SiH(NMe2)3 adsorbed on bare Pt(111), coverage 0.94 per nm², intact / r2SCAN+rVV10 (remark: at best metastable, as a reacted form is lower in r2SCAN+rVV10) / shortest bond from adsorbate H to surface Pt: 1.64 angstrom / largest Δr(Si–H) upon adsorption: 0.170 angstrom / largest Δr(Si–N) upon adsorption: -0.027 angstrom / largest Δr(C–H) upon adsorption: 0.012 angstrom